First-principles data

Formula	Space group	Functional	Remark	Result	expt.
In0.8125Ga0.1875As0.8125Sb0.1875/Al0.3125In0.6875As heterojunction grown on In0.8125Al0.1875As(001)	-	HSE06 + spin-orbit coupling	-	electron barrier from the first layer into the second 0.354 eV; hole barrier from the first layer into the second 0.349 eV; computed first layer's gap 0.192 eV; computed second layer's gap 0.894 eV	-
Fm-3m Ag(111) on R-3m RbLaS2(10-14), fit 2	-	r²SCAN+rVV10	-	shortest distance across 2.66 Å; interface dipole 1.64 eV	-
zinc tin phosphide (110) (I-42d)/strontium titanate (110) (Pm-3m)	-	r²SCAN+rVV10 with HSE06 band edges	-	valence offset (film less substrate) 2.89 eV; conduction offset (film less substrate) 1.27 eV	-
Ge2Mn	I4/mcm	DFT (r2SCAN)	-	largest atomic moment 2.69 μB; magnetisation 0.00 T; size of the spin polarisation at Fermi level 0.00 %; lead of parallel spins over the best other order -17.7 meV per magnetic atom	-
Ge0.65625Si0.34375/Ge0.53125Si0.46875 heterojunction grown on Si0.25Ge0.75(001)	-	HSE06 + spin-orbit coupling	-	electron barrier from the first layer into the second -0.129 eV; hole barrier from the first layer into the second 0.0797 eV; computed first layer's gap 0.886 eV; computed second layer's gap 0.836 eV	-
β-Ga1.5In0.5O3/β-Al1.25In0.5Ga0.25O3 heterojunction grown on β-Al0.25In0.25Ga1.5O3(001)	-	a dielectric-dependent hybrid + spin-orbit coupling	-	electron barrier from the first layer into the second 0.720 eV; computed first layer's gap 4.58 eV; computed second layer's gap 5.55 eV	-
gallium nitride with an amorphous Al0.6Mg0.4O1.3 overlayer	-	DFT (r2SCAN)	a learned potential made the glass	insulator density 2.86 g/cm³; insulator's optical permittivity 2.67	-
lead(II) oxide (100) (Pbcm) covered by LaCu2(0001) (P6/mmm)	-	r²SCAN+rVV10	-	shortest distance across 2.93 Å; interface dipole 0.351 eV	-
cobalt(0001)/hafnium oxide (001) (baddeleyite structure) interface	-	r²SCAN+rVV10	-	spacing 1.48 Å	-
gadolinium orthogallate (001) (Pnma) covered by bismuth sulfide (100) (Pnma)	-	r²SCAN+rVV10	-	work of separation 0.821 J/m²; shortest distance across 2.44 Å; interface dipole -0.0713 eV	-
Cd0.5Zn0.5Se/Zn0.25Cd0.3125Mg0.4375S0.75Se0.25 heterojunction grown on Zn0.25Cd0.3125Mg0.4375S0.75Se0.25(001)	-	HSE06 + spin-orbit coupling	-	electron barrier from the first layer into the second 0.426 eV; hole barrier from the first layer into the second 0.818 eV; computed first layer's gap 1.72 eV; computed second layer's gap 2.96 eV	-
bilayer with palladium disulfide on top of tin disulfide	-	r²SCAN+rVV10	-	binding energy 13.7 meV/Å²; spacing 3.24 Å; interface dipole -0.0475 eV	-
P42/mnm SnO2(100) on Pnma Ca3SiO(100), fit 4	-	r²SCAN+rVV10	-	work of separation 2.16 J/m²; shortest distance across 2.15 Å; interface dipole 4.06 eV	-
β-Sn	I4_1/amd	DFT (r2SCAN)	-	density 7.15 g/cm³; energy above competing phases 126 meV/atom; cohesive energy 3.13 eV/atom; states at Fermi level 0.44 per eV per atom	density 7.3 g/cm³ (white tin, 293 K), cohesive energy 301.2 kJ/mol, or 3.122 eV per atom (bulk heat of sublimation)
niobium(110)/yttrium oxide (110) (bixbyite type) interface	-	r²SCAN+rVV10	-	spacing 2.31 Å	-
ThCu2P2(10-11) (P-3m1) covered by yttrium diboride (11-20) (P6/mmm)	-	r²SCAN+rVV10	this method failed a lab check: work of separation	work of separation 1.71 J/m²	-
Zr3Ti2CuBi3	P63/mcm	r²SCAN+rVV10	-	shear modulus 69 GPa; Young's modulus 171 GPa	-
YNi2(111) (Fd-3m)/BaAgSb(0001) (P6_3/mmc) stack	-	r²SCAN+rVV10 with HSE06 band edges	this method failed a lab check: a barrier's change between two metals on one substrate	electron barrier 0.618 eV; hole barrier -0.264 eV	-
ruthenium aluminide (110)/lanthanum aluminate (11−20) (rhombohedral perovskite type) interface	-	r²SCAN+rVV10	-	spacing 1.61 Å	-
Ga0.8125Al0.1875N/Al0.75In0.25N heterojunction grown on Ga0.8125Al0.1875N(10−10)	-	HSE06 + spin-orbit coupling	-	computed first layer's gap 3.62 eV	-
gallium nitride with an amorphous Be0.8Zr0.2O1.2 overlayer	-	DFT (r2SCAN)	a learned potential made the glass	insulator density 3.37 g/cm³; insulator's optical permittivity 3.21	-
GaAs/In0.5Al0.0625Ga0.4375As0.625P0.375 on GaAs(001)	-	HSE06 + spin-orbit coupling	-	electron barrier from the first layer into the second -0.118 eV; hole barrier from the first layer into the second 0.0713 eV; computed first layer's gap 1.30 eV; computed second layer's gap 1.26 eV	-
Ba3GeO(010) (Pnma) covered by zirconium dodecaboride (100) (Fm-3m)	-	r²SCAN+rVV10	-	shortest distance across 1.40 Å; interface dipole 2.97 eV	-
As4CaMg5	P-3m1	r²SCAN+rVV10	-	work of adhesion to Mg(0001) by r2SCAN+rVV10 0.64 J/m²; energy of the interface with Mg(0001) by r2SCAN+rVV10 0.77 J/m²; wetting ratio with Mg(0001) by r2SCAN+rVV10 0.451	-
BaMoO3(111) (Pm-3m) covered by magnesium(0001) (P6_3/mmc)	-	r²SCAN+rVV10	-	work of separation 1.58 J/m²; shortest distance across 2.24 Å; contact potential -0.134 eV	-
zinc indium selenide (100) (I-4) covered by tungsten mononitride (10-10) (P-6m2)	-	r²SCAN+rVV10	this method failed a lab check: work of separation	work of separation 0.226 J/m²	-
molybdenum trioxide (100) (Pnma)/RbSmS2(11-20) (R-3m)	-	r²SCAN+rVV10 with HSE06 band edges	4f levels left out	valence offset (film less substrate) -2.80 eV; conduction offset (film less substrate) -2.69 eV	-
gold(I) iodide (001) (P4_2/ncm)/cadmium germanium arsenide (110) (I-42d)	-	r²SCAN+rVV10 with HSE06 band edges	-	valence offset (film less substrate) -0.301 eV; conduction offset (film less substrate) 1.35 eV	-
silica(01-11) (P3_221) covered by ruthenium aluminide (110) (Pm-3m)	-	r²SCAN+rVV10	-	shortest distance across 1.86 Å	-
RuGa2(001) (Fddd)/barium bromide (001) (Pnma), fit 2	-	r²SCAN+rVV10 with HSE06 band edges	-	valence offset (film less substrate) 3.56 eV; conduction offset (film less substrate) -1.04 eV	-
titanium dioxide (101) (I4_1/amd) covered by vanadium aluminum carbide (0001) (P6_3/mmc)	-	r²SCAN+rVV10	this method failed a lab check: work of separation	work of separation 2.54 J/m²	-
xenon(100) (Fm-3m)/copper scandium oxide (10-10) (P6_3/mmc)	-	r²SCAN+rVV10 with HSE06 band edges	-	valence offset (film less substrate) -2.36 eV; conduction offset (film less substrate) 0.952 eV	-